According to r2SCAN, Cu1 H2 Rb1 [R-3m] has a magnetic moment per atom of 0.00 Bohr magnetons per atom.
According to PBE, Ba2 Li1 Pt2 [Immm] has a calculated band gap E$_g$ of 0.00 eV.